Calculated properties

| formula | system | method | remark | ionization potential change ΔI compared with the bare slab (bulk valence band top to vacuum level, both faces averaged) [eV] |
|---|---|---|---|---|
| unsupported (100) nanosheet comprising 6 cationic layers of orthorhombic Pca21-ZrO$_{2}$ | bulk P along [001], HF surface density of 1 per 26 Å² on each of the two faces | HSE06 on r2SCAN+rVV10 geometries | not checked against measurements; the bare film is only metastable; sensitive to the arrangement of H | 0.24 |